Simulation summary

Calculations on Pb2SSe [Fd-3m] with PET-MAD-S 1.6 (machine-learned potential) yield a volume per atom of 28.1 Å³/atom.
With PET-OMat-S (machine-learned potential), we obtain for Ge3Si7 [I-4m2] a formation energy from the elements of 0.01 eV atom⁻¹.